[HSE06 on r²SCAN geometries] InGaZnO4 (amorphous), O atom (bonded to 3 In and 1 Ga; 2.63 Å from the defect) at an O vacancy holding one H (charge -1; as H on metal; the missing O was bonded to 1 In, 1 Ga and 1 Zn; nearest metals In at 1.8 Å, Zn at 1.9 Å, Ga at 2.1 Å, In at 2.7 Å and In at 3.5 Å) (remark: such values missed their lab check; a learned potential made the glass; it may ionize in a larger cell; metals trap two of the electrons, and in HSE06 such forms are almost never as stable as charge +1): nuclear quadrupole coupling constant C_Q of ¹⁷O = 3.11 MHz